Calculated properties

At the r2SCAN+D3(BJ) level, rhombohedral InBi₃Se₆ (space group No. 166) (R-3m order with 0% unlike pairs) (remark: doubtful: the cell's symmetry or starting geometry may have kept it from a lower structure) shows a total energy with respect to the R3m-ordered phase of 5.773 meV atom⁻¹.